Simulation summary

According to r²SCAN, AgPd4Y5 (P4/mmm) has an interband ε2 at 3 eV of 4.9 and an interband ε2 at 5 eV of 10.
At the r²SCAN level, CeK2Li2O4 (C2/m) shows a mean atomic volume of 14.4 Å³/atom.
According to r²SCAN, CaMg6Sr (Amm2) has a formation energy per atom of -0.01 eV/atom.
According to r²SCAN, AgCu2F8La (I-4) has a formation energy per atom of -2.53 eV/atom.
According to r²SCAN+rVV10, TaMoTe4 (Pmn21) has a tantalum 5d occupation number per atom of 4.1, a band center ε_5d − EF of occupied Ta states of -2.36 eV, a molybdenum 4d occupation number per atom of 5.4, a band center ε_4d − EF of occupied Mo states of -2.27 eV, a tellurium 5s occupation number per atom of 1.8 and a band center ε_5s − EF of occupied Te states of -11.30 eV.
At the r²SCAN level, MgPd2Sr2 (Fdd2) shows a N(EF) of 0.39 per eV per atom.
According to r²SCAN, VMn2Co5 (I4/mmm) has a N(EF) of 0.62 per eV per atom.
According to r²SCAN, BaW2P2 (I4/mmm) has a CIE 1976 lightness of 72, a redness (a*) of 0.00, a colour coordinate b* of -3 and a C* of 3.